## cubic rubidium tin tribromide in Pm-3m, +1% biaxial strain in the (111) plane, other dimensions held
PBE+D3(BJ)+SOC results
hole mass (harmonic mean over directions): 0.058 m_e

## trigonal AlB3N3P in P3m1
PBE+D3(BJ) results
hole mass (harmonic mean over directions): 0.275 m_e

## rhombohedral GeMgO6SiZn in R3, -3% biaxial strain in the (0001) plane
DFT (PBE) results
remark: doubtful
hole mass (harmonic mean over directions): 1.843 m_e
energy relative to the unstrained cell: 27.04 meV/atom

## Ba3Ti2SnO9 in P4/mmm
DFT (PBEsol) results
remark: doubtful
hole mass (harmonic mean over directions): 1.134 m_e